GGA-PBEsol gives Zn6S4TeSe (#146) a ΔEf of -0.7 eV atom⁻¹.

rSCAN predicts that the (110) surface of zinc-blende SnC (F-43m) (8.9 Å film, hydrogen-capped) has a theoretical direct band gap of 2.073 eV.

GGA-PBEsol predicts that Mg2ZnHgSeTe3 (#6) (remark: doubtful: the gap is so narrow that the bands may be inverted) has a conduction-band effective mass of 0.05 mₑ.

EAM (force field) predicts that the (110) B2 WMo surface (#221) (9.0-Å-thick slab) has a surface energy σ of 2.4 J/m².